Computed values

When an O atom (bonded to 2 In and 2 Ga; 3.58 Å from the defect) at an O vacancy holding two H (charge 0; as two H on metals; the missing O was bonded to 4 In; nearest metals In at 2.1 Å, In at 2.2 Å, In at 2.5 Å, In at 2.5 Å and Ga at 3.6 Å) in amorphous multicomponent oxide with In, Ga and Zn cations in a mole ratio of 3:1:2 is calculated with HSE06 on r²SCAN geometries (remark: such values missed their lab check; a learned potential made the glass), the ¹⁷O quadrupole coupling C_Q (eQV_zz/h) is 3.92 MHz. When Mg at the coincidence interface of Cu(111) with W(110) (one solute atom per 1.11 nm², matched at 10:8 surface cells, rotated by 5.3°, W strained by -0.3% and -2.3%) is calculated with DFT-PBEsol (remark: the same calculation in r2SCAN missed its lab check; an idealized interface, with no sites tried inside the W; the conductor would break within itself first), the change in Griffith work of interfacial separation per solute atom (Rice-Wang, negative if embrittling), solute on the copper fracture surface is -0.55 eV. We ran TASK on r²SCAN geometries on P-site-doped AlP (F-43m) with 7.6×10²⁰ C atoms per cm³ (3.12% of that sublattice) (periodically doped with neutral impurities, r2SCAN cell parameters from before doping, excluding SOC) (remark: the same calculation in HSE06 missed its lab check) and found that its hole optical mass from rigid-band filling of the pure host to the same carrier concentration is 0.631 m_0 and its bare plasma energy for the same number of holes in the rigid bands of the undoped host is 1.29 eV. We ran DFT-r2SCAN on Zr migration by the vacancy mechanism in rutile GeO2 (space group P42/mnm) (path: the lowest for long-range travel along one line, on Ge's site, paired with a vacancy of Ge, charge -4) (remark: a rival form or path lies close; not checked against measurements) and found that its energy barrier to migration with the cell volume changed hydrostatically by -1.5% is 3.260 eV, its energy barrier to migration with the cell volume changed hydrostatically by +1.5% is 3.212 eV, its migration barrier E_m (ε_biaxial = -2%, (001) plane) is 2.973 eV, its migration barrier E_m (ε_biaxial = +2%, (001) plane) is 3.415 eV, its lowest migration barrier over all orientations with uniaxial stress along [100] giving -1% strain is 3.159 eV and its lowest migration barrier over all orientations with uniaxial stress along [100] giving +1% strain is 3.222 eV. When atomic F on IrSi(011), Si termination, axis convention b < a < c, precovered by 5.1 Cl per nm² (1.57 nm² surface supercell) is calculated with r²SCAN+rVV10//rev-vdW-DF2 (remark: the same calculation in rev-vdW-DF2 missed its lab check on clean surfaces), the binding energy to the surface (negative if bound) is -4.58 eV and the weakening of adsorption relative to the clean surface (positive if weaker) is 0.91 eV. We ran DFT-HSE06 on substitutional Si on the Sn site in a freestanding puckered SnS monolayer (remark: the defect holds the carrier little better than the perfect sheet does; the same atoms are lower as another defect; one charge is never the lowest in HSE06 (negative U); an unsure charge correction; such values missed their lab check) and found that its (−1/−2) CTL above the VBM is 2.22 eV, its (−1/−2) CTL below the CBM is 0.02 eV and its charge-state transition energy E(-1/-2) on the absolute vacuum scale is -3.00 eV. We ran rev-vdW-DF2 on SiCl2N(CH3)2 adsorbed on Sc/Si-terminated ScSi(010) (axes c < a < b) (remark: some starts fell apart, so it may be short-lived) and found that its shortest N-Sc distance (adsorbate N, surface Sc) is 2.35 Å, its shortest Si-Sc distance (adsorbate Si, surface Sc) is 2.73 Å, its minimum Si(ads)-Si(surf) bond distance is 2.91 Å, its shortest Cl-Sc distance (adsorbate Cl, surface Sc) is 2.75 Å, its longest C–N bond in the adsorbed species is 1.49 Å and its N-Si bond length of the adsorbed species is 1.86 Å. When Pca2₁ Hf0.5Zr0.5O2 with 6.25% Ba on cation sites, compensated by vacancies on 3.12% of O sites ((001)-oriented film at 0% biaxial strain, single Hf15Zr15Ba2O62 special quasirandom structure) is calculated with r²SCAN+rVV10, the volume per cation site is 34.15 Å^3, the mean anion polar displacement (fluorite reference) is 0.295 Å and the half the trace of the in-plane stress tensor (tensile positive) is 0.0 GPa. We ran RPBE on r²SCAN geometries on Mg on Al's site in Ru2Al3 (space group I4/mmm) (the lowest of the inequivalent sites) (remark: not checked against measurements) and found that its Mg impurity formation energy, referenced to bulk Mg and bulk Al is 1.33 eV. We ran PBEsol on HSE06 geometries on an O vacancy (charge +1; spin moment 1 μB; 3.2 Å into the amorphous HfO2 from the interface; nearest its centre are Hf at 2.1 Å, Hf at 2.2 Å and Hf at 2.4 Å) in a stack of HfO2 on (001)-oriented Si (remark: atoms' shifts narrowly missed their lab check; one small model of the interface) and found that its defect-induced ΔE_B(Hf 4f) (initial state, averaged over 2 atoms 3.6 Å from the defect center) is 0.29 eV, its initial-state contribution to the defect-induced O 1s binding-energy shift of an atom 3.7 Å from the defect's center is 0.28 eV and its initial-state contribution to the defect-induced O 1s binding-energy shift of an atom 4.0 Å from the defect's center is 0.11 eV. When an In atom (bonded to 6 O; 3.56 Å from the defect) at an O vacancy with one H 2.8 Å away (charge -1; as H on metal; the missing O was bonded to 4 In; the metals nearest to the vacant site are In at 1.8 Å, In at 2.1 Å, In at 2.1 Å, In at 2.6 Å and In at 3.7 Å) in amorphous In2O3 is calculated with LAK on r²SCAN geometries (remark: such values missed their lab check, which had only other elements; a learned potential made the glass; it may ionize in a larger cell; metals trap two of the electrons, and in HSE06 such forms are almost never as stable as charge +1; the sign means little, as η is near 1), the C_Q(¹¹⁵In) is 129 MHz. We ran transition-state theory on rev-vdW-DF2//r²SCAN+rVV10 on the etch step (*O)3Si(OH) + HCl(g) → (*O)3SiCl + H2O(g) (HCl replacing OH) on amorphous SiO2 with 2.1 OSiMe3 and 2.1 OH per nm² (at the Si that starts bonded to O at 1.60, O at 1.61, O at 1.62 and O at 1.65 Å, whose 1.62 Å bond breaks, 1.45 nm² cell) (remark: r2SCAN+rVV10 missed its lab check on barriers; one patch of a glass that a learned potential made; one site of one small amorphous model) and found that its log10 of the reaction rate per free site in s⁻¹ from the gas phase at 1 Torr and 25 °C is -16.2, its log10 of the reaction rate per free site in s⁻¹ from the gas phase at 1 Torr and 250 °C is -8.3, its log10 of the reaction rate per free site in s⁻¹ from the gas phase at 1 Torr and 600 °C is -4.0, its log10 of the rate constant in s⁻¹ for reaction from the adsorbed state at 25 °C is -10.4 and its log10 of the rate constant in s⁻¹ for reaction from the adsorbed state at 250 °C is -0.8. We ran LAK on r²SCAN geometries on an O atom (bonded to 1 In and 3 Zn; 3.11 Å from the defect) at interstitial H (charge -1; as a hydroxyl; nearest metals Zn at 2.3 Å, Zn at 2.4 Å, In at 2.8 Å, Zn at 3.0 Å and In at 3.0 Å) in amorphous In-Zn oxide (In:Zn = 1:2) (remark: such values missed their lab check; a learned potential made the glass; it may ionize in a larger cell; metals trap two of the electrons, and in HSE06 such forms are almost never as stable as charge +1) and found that its ¹⁷O quadrupole coupling C_Q (eQV_zz/h) is 1.97 MHz. We ran HSE06 on r²SCAN geometries on a Zn atom (bonded to 3 O at 1.85 to 1.93 Å) in amorphous Ga-Zn oxide (Ga:Zn = 2:1) (defect-free, quenched sample 8) (remark: such values missed their lab check; a learned potential made the glass) and found that its C_Q (e²qQ/h) of ⁶⁷Zn is 48.1 MHz. When the transition state of the gas-phase ligand exchange Mo(CH2CHCH2)Cp(CO)2 + TiCl4 → MoCpCl(CO)2 + Ti(CH2CHCH2)Cl3 (elementary reaction 2 of 2 in the spin-singlet route) is calculated with ωB97X-D3(BJ), the r(Mo–C) of the scissile bond is 3.43 Å, the Mayer bond order of the Mo–C bond broken in the reaction is 0.11, the r(Ti–Cl) of the scissile bond is 2.59 Å, the Mayer bond order of the Ti–Cl bond broken in the reaction is 0.46, the molybdenum–chlorine distance for the bond that the reaction forms is 2.45 Å and the Mayer bond order of the new Mo–Cl bond made by the reaction is 0.64. When a Ge vacancy near the interface of SiO2 on relaxed Si0.25Ge0.75(001) (2.1 Å into the Si0.25Ge0.75 from interface 2, at a site bonded to 2 Ge + 2 Si, Fermi level at the VBM of Si0.25Ge0.75, against Ge) is calculated with HISS (remark: one site in one model; the carrier is trapped on other atoms nearby; not converged with the cell's size; not checked against measurements), the defect formation energy E_f for q = -1 is 3.68 eV and the defect formation energy E_f for q = -2 is 4.49 eV. We ran HSE06 at r²SCAN's lattice on the P_C–Si_C pair in 4H-carborundum (space group P63mc) (4H polytype, charge +1, Cs symmetry, local vibrational mode: the 2nd highest of 3, in a phonon gap) (remark: its lab check passed, but had no case like this) and found that its ω_harm is 678 cm^-1. When the reaction HfH(Cp)* → HfH* + (Cp)* on Hf/N-terminated HfN(100) is calculated with rev-vdW-DF2 (remark: this method missed its lab check), the forward barrier E_a,fwd, referenced to the adsorbed reactant is 1.88 eV. When the precursor complex for the gas-phase SnCl2 + SiCl2 → Sn(SiCl3)Cl insertion (spin-zero state) is calculated with PBE0-D3(BJ)//ωB97X-D3(BJ) (remark: not checked against measurements), the enthalpy change from the free reactants at 298 K is -78.4 kJ/mol. We ran DFT-r2SCAN on Co substituting for Si at the (113) twin boundary in C54 TiSi2 (substituting on the most compressed Si site, one solute atom per 0.72 nm², with a the shortest axis and c the longest) (remark: not checked against measurements) and found that its solute binding energy relative to a substitutional site in bulk TiSi2, negative if bound is -1.22 eV. We ran rev-vdW-DF2//r²SCAN+rVV10 on the removal of one surface atom as TaO2(g) on initially bare Ta(110), after adsorbing 6.5 O per nm² (0.92 nm² cell) (remark: not checked against measurements; an upper bound) and found that its lowest-energy removal cost among the sites examined, any ligands taken off the surface is 8.80 eV. When the reaction Nb-O + H2 → Nb-H + H-O of one molecule with one Nb-O bond in a-Nb2O5 (local geometry of one site picked for low-energy transition and final states: 1.88 Å bond from the attacked Nb (5 O ligands) to the leaving O (bound to 2 Nb, 99° apart)) is calculated with r²SCAN+rVV10 (remark: a learned potential made the glass), the ZPE correction to the energy of the unreacted molecule next to the bond (relative to the free gas and bare glass) is 0.21 eV. When interstitial K diffusion in anatase (titania) (path: the lowest for long-range travel, charge +1) is calculated with DFT-r2SCAN (remark: not checked against measurements), the minimum eigenvalue of ΔP_ij = P_ij(saddle) − ⟨P_ij(ground state)⟩, averaged over orientations, P being the elastic dipole tensor (positive for expansion) is -8.2 eV, the middle eigenvalue of ΔP = P_saddle − ⟨P_ground state⟩, with ⟨ ⟩ the average over orientations (positive for lattice expansion) is 1.6 eV and the highest principal value of the activation elastic dipole tensor (saddle point minus orientation-averaged ground state, positive for expansion) is 20.5 eV. We ran DFT-r2SCAN on a Zn atom (bonded to 4 O; 3.82 Å from the defect) at an O vacancy holding one H (charge +1; as H on metal; the missing O was bonded to 3 In; nearest metals In at 2.1 Å, In at 2.2 Å, In at 2.6 Å, Ga at 2.7 Å and Ga at 3.2 Å) in amorphous In-Ga-Zn oxide (In:Ga:Zn = 2:1:3) (remark: such values missed their lab check; a learned potential made the glass) and found that its C_Q (e²qQ/h) of ⁶⁷Zn is -16.9 MHz and its electric-field-gradient (EFG) asymmetry η is 0.87. We ran DFT-r2SCAN on Nb on Zr's site in ZrSi2 (space group Cmcm) (remark: not checked against measurements) and found that its Nb impurity formation energy, referenced to bulk Nb and bulk Zr is 1.01 eV. We ran PBEsol ΔSCF on r²SCAN+rVV10 geometries on a surface O atom (bonded to 3 Zr, and to Si of the adsorbate; 0.7 Å below the adsorbate-free surface's top heavy atom) beside intact adsorbed SiH2(NEt2)2 on bare (-111) surface of monoclinic ZrO2 (0.75 nm⁻² coverage) (remark: its lab check passed, but had no case like this) and found that its O 1s BE (vs. E_vac of the adsorbate-free surface, one-point calibration to experiment) is 535.90 eV and its O 1s CLS relative to the substrate component is 0.56 eV. We ran LC-ωPBE-D3(BJ)/SMD//B3LYP-D4 with no outer waters and a literature proton hydration energy on the acid dissociation [Sn(C2H3O2)(OH)3(H2O)2] ⇌ [Sn(C2H3O2)(OH)4(H2O)]⁻ + H⁺ in water (ligand, in any protonation state: acetate) (remark: the same calculation in ωB97M-V/SMD missed its lab check; the method's mean absolute error on like measurements is 4.1 log units) and found that its acid ionization constant (pK_a) at 25 °C is 4.9. We ran DFT-r2SCAN on substitutional gold on an tungsten site in a-W39Si23N38 (averaged over sites) (remark: not checked against measurements; a learned potential made the glass; only 1 site gave a value; sites were chosen for an easy hop of the host's atom) and found that its binding energy of the solute–V_W pair at neighbouring sites (positive = bound) is 1.37 eV and its excess activation energy of vacancy-mediated hopping over W's own (hop barrier difference less vacancy binding) is -1.64 eV. When Be on Ga's site next to Mg on Ga's site in wurtzite GaN (space group P63mc) (charge -1, spin 1/2, about C1 symmetry, nucleus: Be with 4 N at 1.79 to 1.83 Å, part of the defect, 1.83 Å from the atom with the most spin) is calculated with DFT-HSE06, the ⁹Be hyperfine eigenvalue with the smallest magnitude is 2.59 MHz, the intermediate-magnitude principal ⁹Be hyperfine value is 5.19 MHz and the largest-magnitude principal ⁹Be hyperfine value is 5.94 MHz. We ran r²SCAN with half a core hole on an O atom (neighbours Ga at 1.85 Å (which has 4 O), In at 2.07 Å (6 O), In at 2.14 Å (6 O)) in amorphous multicomponent oxide with In, Ga and Zn cations in a mole ratio of 3:1:1 (sample 5, generated by quenching, no defect introduced, smeared by 1 eV, energy axis anchored to the peak position measured for ZnO) (remark: not checked against measurements; a learned potential made the glass) and found that its O K-edge σ_abs at peak 1 of 2 is 1.32 Mb and its X-ray absorption cross-section σ at the 2nd of 2 O K-edge peaks is 1.12 Mb. We ran HSE06 + one-dimensional multiphonon theory on interstitial H in h-BN (space group P63/mmc) (net spin 1 μB at charge 0 and 0 μB at charge -1) (remark: one charge is never the lowest (negative U); from an extrapolated curve; such values missed their lab check badly, and real capture can be far faster) and found that its direct multiphonon-emission cross section for conduction-band electron capture at 300 K, q = 0 is 2.4e-20 cm², its direct multiphonon-emission cross section for conduction-band electron capture at 150 K, q = 0 is 8.8e-21 cm², its direct multiphonon-emission cross section for conduction-band electron capture at 450 K, q = 0 is 9.6e-20 cm², its direct multiphonon rate coefficient for electron capture at T = 300 K into the defect with initial charge q = 0 is 2.6e-13 cm³/s and its apparent activation energy for thermally activated electron capture, from σ_n(T) near 300 K, capture at charge 0 is 0.07 eV. When an extra O atom in amorphous Ni60Nb40 (mean over cells, no tunneling) is calculated with r²SCAN + harmonic transition-state theory (remark: not checked against measurements; an unconverged hop may be higher; a most stable site has a host atom moved to another place, and a lower one may have been missed; for H in metallic glasses such barriers are mostly above the measured ones; a learned potential made the glass; may be off by several orders of magnitude), the base-10 logarithm of the diffusivity in m²/s at 25 °C is -35.2, the base-10 logarithm of the diffusivity in m²/s at 100 °C is -29.4 and the base-10 logarithm of the diffusivity in m²/s at 400 °C is -19.3.